1. 4H-silicon carbide [P6_3mc], F-for-C substitution paired with a C vacancy (FC–VC), on two quasi-cubic C lattice sites, total spin moment 0 μB in the +1 charge state and 1 μB in the 0 charge state, a metastable rather than ground state in the +1 charge state: r2SCAN + one-dimensional multiphonon theory with HSE06 coupling (remark: one vibration describes it poorly; other routes probably dominate; such values missed their lab check badly, and real capture can be far faster) direct NMP hole capture cross section, 300 K, charge state 0 1.8e-20 cm²
2. AlN (aluminum nitride), B-for-Al substitution paired with a N vacancy (BAl–VN), net magnetization 1 μB (q = +2), 0 μB (q = +1): r2SCAN + one-dimensional multiphonon theory with HSE06 coupling (remark: depends on where the coupling is taken; such values missed their lab check badly, and real capture can be far faster) direct NMP hole capture cross section, 300 K, charge state +1 9.2e-19 cm²
3. beta-Si3N4 [P63/m], Ti on Si's site next to a vacancy of N, on the N site with 3 Si neighbours at a mean 1.73 Å, net spin 0 μB at charge +3 and 1 μB at charge +2, in a metastable form at charge +2: HSE06 + one-dimensional multiphonon theory (remark: it has rearranged away from the named sites; one charge is never the lowest (negative U); the repulsion is overstated; such values missed their lab check badly, and real capture can be far faster) direct NMP hole capture cross section, 300 K, charge state +2 2.8e-24 cm², direct NMP hole capture cross section, 450 K, charge state +2 3.4e-23 cm², direct multiphonon rate coefficient for hole capture at T = 300 K into the defect with initial charge q = +2 3.3e-17 cm³/s, activation energy of the hole capture cross section near 300 K for charge state +2 0.17 eV
4. m-hafnia, N-for-O substitution paired with a N-for-O substitution (NO–NO), O sites with 3 Hf ligands, mean bond length 2.08 Å, and 3 Hf ligands, mean bond length 2.08 Å, net spin moment 1 μB when the charge is +3 and 2 μB when it is +2, metastable geometry at charge +2: r2SCAN + one-dimensional multiphonon theory with HSE06 coupling (remark: it has rearranged away from the named sites; the host also self-traps holes; from an extrapolated curve; the repulsion is overstated; depends on where the coupling is taken; such values missed their lab check badly, and real capture can be far faster) direct NMP hole capture cross section, 300 K, charge state +2 4.7e-20 cm²